First-principles data

* rhombohedral BaCdSbI in R$\bar{3}$m: r2SCAN+rVV10 n-type DOS effective mass 0.34 m_0, CB effective density of states at room temperature 4.9e+18 cm^-3, energy distance from the lowest conduction band to the next 1.16 eV, hole effective mass 0.80 m_0, m*$_{DOS}$,h 1.8 m_0, effective valence band density of states (300 K) 5.9e+19 cm^-3
* orthorhombic NiPt$_{3}$Al in Cmcm: r2SCAN density of states at the Fermi level 0.56 per eV per atom